{"compound": "freestanding 1T-ZrSe2 monolayer with one Zr vacancy", "method": "dielectric-dependent range-separated hybrid r2SCAN", "remark": "one charge is never the lowest in HSE06 (negative U); such values missed their lab check", "(0/-) acceptor level above the valence band [eV]": 1.39, "(0/-) acceptor level below the conduction band [eV]": 0.43, "(0/-1) charge transition level relative to the vacuum level [eV]": -5.11, "(-/2-) double acceptor level above the valence band [eV]": 1.02, "(-/2-) double acceptor level below the conduction band [eV]": 0.81, "(-1/-2) charge transition level relative to the vacuum level [eV]": -5.48}
{"compound": "N-adsorbed Mo(110) (θ = 1.2 N/nm², initially adsorbate-free surface)", "system": "reaction NH3(g) → N(surface) + 3/2 H2(g), 0.84 nm² cell", "method": "rev-vdW-DF2//r2SCAN+rVV10", "remark": "r2SCAN+rVV10 missed its lab check", "mean energy change of the reaction on going from zero to this coverage [eV]": -0.86}